First-principles data

Compound	Space group	Theory	Result
NaCsTe	P4/nmm, no. 129	DFT (PBEsol)	wavenumber of the lowest-lying optical phonon at the Brillouin zone centre (negative if imaginary) 43.43 cm⁻¹; average ε_∞ 4.471; direction-averaged n(0) 2.115; linear birefringence (e-ray index minus o-ray index) -0.033
Sc2InN3	I4/mmm	DFT (PBE)	wavenumber of the lowest-lying optical phonon at the Brillouin zone centre (negative if imaginary) 130.8 cm⁻¹
AlCr2Ti2N3	P63mc, no. 186	MACE-MPA-0 (machine-learned potential)	wavenumber of the lowest-lying optical phonon at the Brillouin zone centre (negative if imaginary) 58.92 cm⁻¹
TaBiCa2O6	P4/mmm, no. 123	SevenNet-0 (machine-learned potential)	wavenumber of the lowest-lying optical phonon at the Brillouin zone centre (negative if imaginary) -254.0 cm⁻¹